orthorhombic V₅Ga (Cmmm), with the lattice vectors of V₅Si by SOGGA -> near-Fermi-level density of states (DOS, window half-width ≈ 0.2 eV) 1.011 states/eV per atom
hexagonal Sc₃ZnO (P6₃/m) by vdW-DF3-opt1 -> near-Fermi-level density of states (DOS, window half-width ≈ 0.2 eV) 1.055 states/eV per atom
trigonal HfZrS₂Te₂ (P3̄m1), +1.5% biaxial strain in (0001), no Poisson relaxation by HSE06 -> near-Fermi-level density of states (DOS, window half-width ≈ 0.2 eV) 0.226 states/eV per atom
Mg3RhAl3Si2 (P-62m) by rSCAN -> near-Fermi-level density of states (DOS, window half-width ≈ 0.2 eV) 0.365 states/eV per atom